First-principles data

| Crystal | Symmetry | System | Functional | Result |
|---|---|---|---|---|
| Hf2Ti2CN3 | R3m | - | PET-OMAD-S (machine-learned potential) | stiffness matrix element C44 190.0 GPa; ν_VRH 0.233; polycrystalline P-wave velocity 6.869 km s⁻¹; transverse wave speed cT in a polycrystalline solid 4.054 km s⁻¹; Debye temperature from elastic constants 609.6 K |
| ordered Sn0.2Si0.3Ge0.5 | R3m | -2.25% biaxial strain in the (11-20) plane | DFT (PBE) | εzz (z normal to the (11-20) plane) 1.316 % |
| RuCoIrPtSi8 | Pmm2 | +1.2% biaxial strain in the (001) plane | DFT (PBEsol) | near-Fermi-level density of states (DOS, window half-width ≈ 0.4 eV) 0.312 states/eV per atom |
| ReSnS2Te2 | Imm2 | -0.5% biaxial strain in the (100) plane | DFT (r2SCAN) | d_max from Te to its first coordination shell 3.064 Å; εzz (z normal to the (100) plane) 0.179 % |